Computed values

r2SCAN+D3(BJ) predicts that KBe2BO3F2 in R32 (-1.5% biaxial strain in the (10-10) plane) has a mean electronic dielectric constant ε<sub>∞</sub> of 2.167 and a directionally averaged long-wavelength refractive index of 1.472. Measurements on unstrained KBe2BO3F2 (R32) find a refractive index of 1.479 (single crystal, at 589.3 nm, in the basal plane).